Q: What does DFT-PBEsol give for Bi4 O12 S1 Te1 [C222]?
A: The formation energy from the elements is -1.3 eV atom⁻¹.

Q: What does BEEF-vdW give for Al1 Cu1 Hg2 S3 Te1 [P1] (remark: doubtful: the gap is so narrow that the bands may be inverted)?
A: The electron effective mass is 0.08 m0.